{"formula": "Nb2TiC2(110) surface", "sg": "C2/c", "case": "17.8 Å thick film", "xc": "PET-MAD-S 1.6 (machine-learned potential)", "surface energy per unit area [J/m^2]": 3.29}
{"formula": "ZrLa2CaO6(11-20) surface", "sg": "R-3", "case": "11.9 Å thick film", "xc": "DFT (LDA)", "remark": "doubtful: it includes the strain energy of another functional's geometry", "surface energy per unit area [J/m^2]": 1.14}
{"formula": "kotulskite (PdTe)", "case": "(11-20) surface plane, 10.4 Å thick film", "xc": "DFT (LDA)", "remark": "doubtful: it includes the strain energy of another functional's geometry", "surface energy per unit area [J/m^2]": 0.76}
{"formula": "TaWGe2Si2", "sg": "P4/mmm", "case": "(110) surface, 6.9 Å film", "xc": "SevenNet-l3i5 (machine-learned potential)", "surface energy per unit area [J/m^2]": 1.28}
{"formula": "TiMo3", "sg": "Immm", "case": "(010) surface, 8.8 Å film", "xc": "DFT-HSE06", "remark": "doubtful: it includes the strain energy of another functional's geometry", "surface energy per unit area [J/m^2]": 2.94}
{"formula": "PbMgSSe(11-20) surface", "sg": "P-6m2", "case": "4.0 Å thick film", "xc": "DFT-PBEsol", "surface energy per unit area [J/m^2]": 0.24}
{"formula": "La8PdSn2", "sg": "C2/m", "case": "(001) surface, 6.4 Å film", "xc": "DFT-r2SCAN", "surface energy per unit area [J/m^2]": 0.90}
{"formula": "Mo3Ta(100) surface", "sg": "C2/m", "case": "7.9 Å thick film", "xc": "PET-MAD-S 1.6 (machine-learned potential)", "surface energy per unit area [J/m^2]": 3.42}
{"formula": "NdY3S6", "sg": "P21/m", "case": "(010) surface, 3.9 Å film", "xc": "DFT-PBEsol", "surface energy per unit area [J/m^2]": 0.55}
{"formula": "Sn2IrEu(010) surface", "sg": "Cmcm", "case": "5.5 Å thick film", "xc": "DFT-r2SCAN", "remark": "doubtful: it includes the strain energy of another functional's geometry", "surface energy per unit area [J/m^2]": 0.76}
{"formula": "GaAgAu2Ba(100) surface", "sg": "I-4m2", "case": "6.7 Å thick film", "xc": "DFT-r2SCAN", "surface energy per unit area [J/m^2]": 0.74}
{"formula": "Al3CuPt4(100) surface", "sg": "Fmmm", "case": "4.0 Å thick film", "xc": "PET-OMAD-S (machine-learned potential)", "surface energy per unit area [J/m^2]": 1.80}
{"formula": "Pb2SSe(110) surface", "sg": "I41/amd", "case": "10.6 Å thick film", "xc": "DFT-PBEsol", "surface energy per unit area [J/m^2]": 0.51}
{"formula": "Ag2HgI4", "sg": "I-42m", "case": "(101) surface, 17.0 Å film", "xc": "DFT (LDA)", "remark": "doubtful: it includes the strain energy of another functional's geometry", "surface energy per unit area [J/m^2]": 0.16}
{"formula": "In2Ga2N3As", "sg": "R3m", "case": "(11-20) surface, 8.9 Å film", "xc": "PET-OMat-S (machine-learned potential)", "surface energy per unit area [J/m^2]": 0.66}
{"formula": "CoNi2Ga6", "sg": "P-3m1", "case": "(10-10) surface, 6.9 Å film", "xc": "DFT-PBEsol", "surface energy per unit area [J/m^2]": 1.53}
{"formula": "ZrLi2F6(11-20) surface", "sg": "P-31m", "case": "10.0 Å thick film", "xc": "DFT-r2SCAN", "surface energy per unit area [J/m^2]": 0.75}
{"formula": "BiInPd2Ti2(110) surface", "sg": "I-42d", "case": "8.8 Å thick film", "xc": "DFT-PBEsol", "surface energy per unit area [J/m^2]": 1.55}
{"formula": "MoSi2-type AlAu2(100) surface", "case": "8.3 Å thick film", "xc": "vdW-DF-cx", "remark": "doubtful: it includes the strain energy of another functional's geometry", "surface energy per unit area [J/m^2]": 1.67}
{"formula": "Mo2W2Nb3(10-11) surface", "sg": "R-3m", "case": "3.8 Å thick film", "xc": "DFT-HSE06", "remark": "doubtful: it includes the strain energy of another functional's geometry", "surface energy per unit area [J/m^2]": 3.40}
{"formula": "PdNiCu4", "sg": "P4/mmm", "case": "(110) surface, 9.4 Å film", "xc": "BEEF-vdW", "remark": "doubtful: it includes the strain energy of another functional's geometry", "surface energy per unit area [J/m^2]": 1.48}
{"formula": "ZnAu4LaMg2(10-10) surface", "sg": "R-3m", "case": "6.5 Å thick film", "xc": "DFT-HSE06", "remark": "doubtful: it includes the strain energy of another functional's geometry", "surface energy per unit area [J/m^2]": 0.97}
{"formula": "NbWGe2Si2", "sg": "C2/m", "case": "(100) surface, 8.1 Å film", "xc": "optB88-vdW", "remark": "doubtful: it includes the strain energy of another functional's geometry", "surface energy per unit area [J/m^2]": 1.58}
{"formula": "SnPd5(100) surface", "sg": "C2/m", "case": "4.1 Å thick film", "xc": "r2SCAN+SOC", "remark": "doubtful: it includes the strain energy of another functional's geometry", "surface energy per unit area [J/m^2]": 1.67}
{"formula": "AlPd2Zr3(101) surface", "sg": "P4/mmm", "case": "11.7 Å thick film", "xc": "DFT-HSE06", "remark": "doubtful: it includes the strain energy of another functional's geometry", "surface energy per unit area [J/m^2]": 1.80}
{"formula": "PdZn5", "sg": "P-62m", "case": "(10-10) surface, 12.2 Å film", "xc": "DFT-r2SCAN", "surface energy per unit area [J/m^2]": 0.99}
{"formula": "Rh2ZrHf3(110) surface", "sg": "P4/mmm", "case": "4.6 Å thick film", "xc": "r2SCAN+D3(BJ)+SOC", "remark": "doubtful: it includes the strain energy of another functional's geometry", "surface energy per unit area [J/m^2]": 1.96}
{"formula": "SnGe2Se2Te", "sg": "Cmc21", "case": "(110) surface, 5.7 Å film", "xc": "DFT-HSE06", "surface energy per unit area [J/m^2]": 0.05}
{"formula": "AgAu3(11-20) surface", "sg": "P-6m2", "case": "7.1 Å thick film", "xc": "DFT-PBEsol", "surface energy per unit area [J/m^2]": 1.21}
{"formula": "In2Ni6N(111) surface", "sg": "Fm-3m", "case": "4.3 Å thick film", "xc": "r2SCAN+rVV10", "surface energy per unit area [J/m^2]": 1.65}
{"formula": "Zr2MnRh", "sg": "P4/mmm", "case": "(110) surface, 11.3 Å film", "xc": "DFT-HSE06", "remark": "doubtful: it includes the strain energy of another functional's geometry", "surface energy per unit area [J/m^2]": 1.49}
{"formula": "MgRb2Cl2I2(100) surface", "sg": "I4/mmm", "case": "12.7 Å thick film", "xc": "r2SCAN+rVV10", "surface energy per unit area [J/m^2]": 0.29}